DFT results

- non-crystalline InGaZnO4, O atom (bonded to 2 In, 1 Ga and 1 Zn; 3.49 Å from the defect) at interstitial H (charge -1; as a hydroxyl; nearest metals Ga at 2.5 Å, In at 2.6 Å, Zn at 2.8 Å, Zn at 2.9 Å and In at 3.1 Å): r2SCAN (remark: not checked against measurements; a learned potential made the glass; it may ionize in a larger cell; metals trap two of the electrons, and in HSE06 such forms are almost never as stable as charge +1; without the cell's charged background, about 0.2 eV higher per unit of positive charge; with the core hole its sign may differ) initial-state chemical shift of the O 1s binding energy from its mean in the defect-free film 0.16 eV, initial-state ΔBE(O 1s) vs. the same atom without the defect -0.03 eV